Calculated properties

Hf2S2SeTe (No. 156), -1.2% (0001) biaxial strain
functional: PBE+D3(BJ)
out-of-plane strain ε⊥ for the (0001) orientation: 0.585 %

Zn2SeTe (P3m1), +3% biaxial strain in the (0001) plane
functional: PBEsol
out-of-plane strain ε⊥ for the (0001) orientation: -1.680 %

CrSSe (No. 156), -4.5% (0001) biaxial strain
functional: rev-vdW-DF2
out-of-plane strain ε⊥ for the (0001) orientation: 5.554 %

Ag3Cu3Al2 intermetallic (No. 166), -2.4% (0001) biaxial strain
functional: PBEsol
out-of-plane strain ε⊥ for the (0001) orientation: 2.005 %

yttrium scandium nitride YScN2 (No. 156), +1% (0001) biaxial strain
functional: PBEsol
out-of-plane strain ε⊥ for the (0001) orientation: -0.490 %

Ge2TeSe (No. 160), -3% (0001) biaxial strain
functional: PBEsol
out-of-plane strain ε⊥ for the (0001) orientation: 3.222 %

4H-SiC, -0.8% (0001) biaxial strain
functional: PBE
out-of-plane strain ε⊥ for the (0001) orientation: 0.154 %

PbSi7C8 (R3m), -1% biaxial strain in the (0001) plane
functional: PBEsol
out-of-plane strain ε⊥ for the (0001) orientation: 0.257 %

RbNiCl3 (P63/mmc), -1.5% biaxial strain in the (0001) plane
functional: PBE
out-of-plane strain ε⊥ for the (0001) orientation: 0.414 %

indium gallium zinc oxide InGaZnO4 (No. 160), -1% (0001) biaxial strain
functional: PBEsol
out-of-plane strain ε⊥ for the (0001) orientation: 0.966 %

Si2CGe (No. 156), -0.5% (0001) biaxial strain
functional: PBEsol
out-of-plane strain ε⊥ for the (0001) orientation: 0.295 %

magnesium zinc oxide MgZnO2 (No. 166), +2.25% (0001) biaxial strain
functional: PBE
out-of-plane strain ε⊥ for the (0001) orientation: -1.286 %

Ga2TeSe (P-3m1), -2% biaxial strain in the (0001) plane
functional: PBE+D3(BJ)
out-of-plane strain ε⊥ for the (0001) orientation: 1.107 %

ZrTe (P-6m2), +1.5% biaxial strain in the (0001) plane
functional: PBE
out-of-plane strain ε⊥ for the (0001) orientation: -1.271 %

niobium tungsten sulfide NbWS4 (No. 187), +0.8% (0001) biaxial strain
functional: rev-vdW-DF2
out-of-plane strain ε⊥ for the (0001) orientation: -0.221 %

AlB2-type TaB2 (P6/mmm), +0.75% biaxial strain in the (0001) plane
functional: PBE
out-of-plane strain ε⊥ for the (0001) orientation: -0.692 %

lead zirconium titanium oxide Pb2ZrTiO6 (No. 160), -0.8% (0001) biaxial strain
functional: PBEsol
out-of-plane strain ε⊥ for the (0001) orientation: 0.656 %

BiSbSTe2 (No. 160), -2% (0001) biaxial strain
functional: PBE+D3(BJ)
out-of-plane strain ε⊥ for the (0001) orientation: 2.187 %

Mg8S4Se3Te (No. 156), +2.25% (0001) biaxial strain
functional: PBE
out-of-plane strain ε⊥ for the (0001) orientation: -1.722 %

calcite-type VBO3 (No. 167), -1.2% (0001) biaxial strain
functional: PBEsol
out-of-plane strain ε⊥ for the (0001) orientation: 1.399 %

Co3Ag2Cu intermetallic (No. 156), +0.8% (0001) biaxial strain
functional: PBE
out-of-plane strain ε⊥ for the (0001) orientation: -0.628 %

alpha-quartz SiO2 (No. 154), -2.4% (0001) biaxial strain
functional: PBE
out-of-plane strain ε⊥ for the (0001) orientation: 0.481 %

delta2-MoN, +1% (0001) biaxial strain
functional: PBE
out-of-plane strain ε⊥ for the (0001) orientation: -0.558 %

MnFe5 intermetallic (No. 164), -0.75% (0001) biaxial strain
functional: PBEsol
out-of-plane strain ε⊥ for the (0001) orientation: 0.507 %

Mo2S3Se (No. 156), -3% (0001) biaxial strain
functional: PBE+D3(BJ)
out-of-plane strain ε⊥ for the (0001) orientation: 1.124 %

YSc2N3 (P-3m1), -0.5% biaxial strain in the (0001) plane
functional: PBEsol
out-of-plane strain ε⊥ for the (0001) orientation: 0.240 %

indium aluminum oxide InAl3O6 (No. 155), +2% (0001) biaxial strain
functional: PBEsol
out-of-plane strain ε⊥ for the (0001) orientation: -1.206 %

La2MgIn9 intermetallic (No. 164), -1.5% (0001) biaxial strain
functional: r2SCAN
out-of-plane strain ε⊥ for the (0001) orientation: 0.850 %

tungsten molybdenum nitride W3Mo5N8 (No. 164), -3% (0001) biaxial strain
functional: r2SCAN
out-of-plane strain ε⊥ for the (0001) orientation: 1.657 %

LaSb5O12 (R-3m), +1.2% biaxial strain in the (0001) plane
functional: PBEsol
out-of-plane strain ε⊥ for the (0001) orientation: -0.782 %

potassium silver sulfide K5AgS3 (No. 189), -1.5% (0001) biaxial strain
functional: PBEsol
out-of-plane strain ε⊥ for the (0001) orientation: 0.027 %

μ-Mo6Co7, +0.8% (0001) biaxial strain
functional: PBEsol
out-of-plane strain ε⊥ for the (0001) orientation: -0.486 %